Formula	Symmetry	Case	Method	Remark	E_surf [J m-2]
hexagonal titanium tin carbide Ti4SnC3(10-12) surface	P63/mmc, No. 194	-	r2SCAN	-	2.0
monoclinic ordered Hf0.9375Ti0.0625O2(001) surface	Cm, No. 8	-	r2SCAN	-	1.3
monoclinic Ga7BN8(021) surface	Cm, No. 8	-	r2SCAN	-	1.6
orthorhombic aluminum germanide Al5Ge(021) surface	Cmmm, No. 65	-	r2SCAN	-	0.8
Pd4Se	P-421c	(112) surface	r2SCAN+rVV10	-	1.4
Zn5Al7	P-3m1	(01-13) surface	r2SCAN	-	0.8
ErCu4Be	P-6m2	(21-30) surface	r2SCAN	-	1.7
orthorhombic cobalt digermanide (CoGe2)	Cmce, No. 64	(111) face, spin-restricted	PBEsol	-	1.3
orthorhombic Ca3Cd3Ga8 intermetallic	Immm, No. 71	(013) face	r2SCAN	-	0.8
monoclinic Cu2HgSiTeS3(001) surface	Cm, No. 8	-	r2SCAN	perhaps lowered by a distortion	0.6
tetragonal Be2PbSiP4(112) surface	I-4, No. 82	-	r2SCAN	may be polar	1.0
monoclinic LaAsO3(101) surface	P21/m, No. 11	-	r2SCAN	-	0.5